Calculated properties

compound; case; theory; remark; result
molecular O2 at an interstitial site in a-InGaZnO4 generated with a cooling rate of 3 K/ps; mean over sites beside voids; hybrid DFT (HSE06); "a learned potential made the glass; not checked against measurements, and a related check on crystals missed"; "(0/2-) defect level below the bottom of the conduction band 0.54 eV; (0/-) defect level below the bottom of the conduction band 0.65 eV; (-/2-) defect level below the bottom of the conduction band 0.43 eV"
missing oxygen atom in amorphous In-Ga oxide with an In-to-Ga atomic ratio of 1:5; 180-atom sample no. 5; hybrid DFT (HSE06); "a learned potential made the glass; not checked against measurements; the RPA puts such levels lower in energy; corrected for the glass's own relaxation"; EC − ε(+2/0) with each charge state at its lowest-energy site 0.21 eV
N_O defect in a-In-Ga-Zn-O with a cation ratio of In:Ga:Zn = 10:1:1; at an O site originally bonded to Ga at 1.83 Å, Zn at 1.94 Å, In at 2.13 Å; DD-PBE0; "a learned potential made the glass; not checked against measurements, and a related check on crystals missed; one site in one model; may include the glass's own relaxation"; "(+/-) defect level below the bottom of the conduction band 0.47 eV; (+/-) defect level above the top of the valence band 2.34 eV"
O vacancy with two H inside, in amorphous InZnO (cation ratio In:Zn = 1:5); mean over sites; hybrid DFT (HSE06); "a learned potential made the glass; not checked against measurements; the RPA puts such levels lower in energy"; "(2+/0) defect level below the bottom of the conduction band -0.54 eV; (+2/0) charge transition level below the conduction band minimum, after any downhill hop in each charge state -0.57 eV"
self-trapped holes (a peroxide at charge +2) in amorphous In-Ga-Zn oxide (In:Ga:Zn = 3:1:2); on atoms within a few Å of an O site at the top of the valence band, originally bonded to Zn at 1.86 Å, Zn at 1.92 Å, Zn at 1.96 Å; DD-PBE0; "a learned potential made the glass; not checked against measurements, and a related check on crystals missed; a single hole may be bound too weakly; one site in one model"; "(2+/+) defect level below the bottom of the conduction band 1.41 eV; donor ionization energy (+/0) 1.79 eV; (2+/+) defect level above the top of the valence band 1.61 eV; (+/0) defect level above the top of the valence band 1.23 eV"
F_O defect in a-In-Ga-Zn-O with a cation ratio of In:Ga:Zn = 4:1:1; at an O site originally bonded to In at 2.05 Å, In at 2.18 Å, In at 2.26 Å, In at 2.46 Å; hybrid DFT (HSE06); "a learned potential made the glass; not checked against measurements; one site in one model"; (+/-) defect level below the bottom of the conduction band -1.18 eV
N_O defect in a-In-Ga-Zn-O with a cation ratio of In:Ga:Zn = 1:4:1; at an O site originally bonded to Ga at 1.83 Å, Ga at 1.87 Å, In at 2.25 Å; hybrid DFT (HSE06); "a learned potential made the glass; not checked against measurements, and a related check on crystals missed; the RPA puts such levels lower in energy; one site in one model"; (+/-) defect level below the bottom of the conduction band 1.23 eV
Cl_O defect in a-In-Zn-O (In/Zn = 5/1); at an O site originally bonded to In at 2.04 Å, In at 2.11 Å, In at 2.15 Å; DD-PBE0; "a learned potential made the glass; not checked against measurements; one site in one model; includes a lasting rearrangement of the glass"; (+/-) defect level below the bottom of the conduction band -1.27 eV
Cl_O defect in a-In-Ga-Zn-O with a cation ratio of In:Ga:Zn = 1:1:2; at an O site originally bonded to Zn at 1.94 Å, Zn at 2.00 Å, In at 2.12 Å, Ga at 2.14 Å; DFT (r2SCAN); "a learned potential made the glass; not checked against measurements; one site in one model; includes a lasting rearrangement of the glass"; (+/-) defect level below the bottom of the conduction band -0.79 eV
N on O's site in amorphous In-Ga-Zn oxide (In:Ga:Zn = 2:1:1); at an O site originally bonded to In at 2.02 Å, In at 2.06 Å, In at 2.12 Å; HISS; "a learned potential made the glass; not checked against measurements, and a related check on crystals missed; one site in one model"; "(+/-) defect level below the bottom of the conduction band 0.86 eV; (+/-) defect level above the top of the valence band 2.18 eV"
an O vacancy in amorphous In-Ga-Zn oxide (In:Ga:Zn = 1:2:1); 171-atom sample no. 4; hybrid DFT (HSE06); "a learned potential made the glass; not checked against measurements; the RPA puts such levels lower in energy"; EC − ε(+2/0) with each charge state at its lowest-energy site -0.31 eV
SH on N's site in free-standing monolayer h-BN; -; hybrid DFT (HSE06); "the conduction band edge is a weakly bound state; such values missed their lab check"; "donor ionization energy (+/0) 5.98 eV; (0/-) defect level below the bottom of the conduction band -0.30 eV"
an interstitial O2 molecule in amorphous In-Ga-Zn oxide (In:Ga:Zn = 5:1:6); mean over sites beside voids; DD-PBE0; "a learned potential made the glass; not checked against measurements, and a related check on crystals missed"; "(0/2-) defect level below the bottom of the conduction band 0.81 eV; (0/-) defect level below the bottom of the conduction band 1.03 eV; (-/2-) defect level below the bottom of the conduction band 0.60 eV"
O at an interstitial site in amorphous In-Ga oxide (In:Ga = 1:2 at. ratio); at a site where it rests at charge 0 as a peroxide ion, with O bonded to Ga at 1.90 Å, Ga at 1.97 Å, and O bonded to In at 2.15 Å, In at 2.26 Å; DFT (r2SCAN); "a learned potential made the glass; not checked against measurements, and a related check on crystals missed; a single hole may be bound too weakly; one site in one model"; "(0/-) defect level below the bottom of the conduction band 1.10 eV; (-/2-) defect level below the bottom of the conduction band 1.18 eV; acceptor ionization energy (0/-) 0.77 eV; (-/2-) defect level above the top of the valence band 0.68 eV"
O at an interstitial site in amorphous Ga-Zn oxide (Ga:Zn = 1:1 at. ratio); at a site where it rests at charge 0 as a peroxide ion, with O bonded to Ga at 1.91 Å, Zn at 2.00 Å, and O bonded to Ga at 1.89 Å, Zn at 2.32 Å; HSE06 (relaxed in HSE06); "a learned potential made the glass; not checked against measurements, and a related check on crystals missed; one site in one model; a lower form of another sort isn't counted"; "(0/-) defect level below the bottom of the conduction band 0.92 eV; (-/2-) defect level below the bottom of the conduction band 2.05 eV; acceptor ionization energy (0/-) 2.03 eV; (-/2-) defect level above the top of the valence band 0.90 eV"
N_O defect in a-In-Ga-Zn-O with a cation ratio of In:Ga:Zn = 1:3:2; at an O site originally bonded to Ga at 1.82 Å, Ga at 1.83 Å, Zn at 1.99 Å; DD-PBE0; "a learned potential made the glass; not checked against measurements, and a related check on crystals missed; one site in one model"; "(+/-) defect level below the bottom of the conduction band 1.73 eV; (+/-) defect level above the top of the valence band 2.25 eV"
O at an interstitial site in amorphous Ga-Zn oxide (Ga:Zn = 1:5 at. ratio); at a site where it rests at charge 0 as a peroxide ion, with O bonded to Ga at 1.93 Å, Zn at 2.03 Å, Zn at 2.18 Å, and O bonded to Zn at 2.07 Å, Ga at 2.25 Å; HISS; "a learned potential made the glass; not checked against measurements, and a related check on crystals missed; a single hole may be bound too weakly; one site in one model"; "(0/-) defect level below the bottom of the conduction band 1.49 eV; (-/2-) defect level below the bottom of the conduction band 1.71 eV; acceptor ionization energy (0/-) 1.91 eV; (-/2-) defect level above the top of the valence band 1.69 eV"